Simulation summary

Formula, Space group, Theory, Remark, net magnetization [μ_B/atom]
Cs3AlO3, "P2_1/c, monoclinic", r2SCAN0, -, 0.00
NbMn2Ni9, "P4/mmm, tetragonal", DFT (r2SCAN), the magnetic order is undecided, 0.94
YGe3, Cmcm, r2SCAN+rVV10, -, 0.00
cubic Laves phase ScIr2, -, DFT (r2SCAN), -, 0.00
Y3ZrN4, "C2/m, monoclinic", DFT (r2SCAN), -, 0.00
Pt2CuIn, "P4/mmm, tetragonal", DFT (r2SCAN), -, 0.00
Nb5Al, "Cmmm, orthorhombic", DFT (r2SCAN), -, 0.00
Ba5Bi3O, "Pnma, orthorhombic", r2SCAN+rVV10, -, 0.00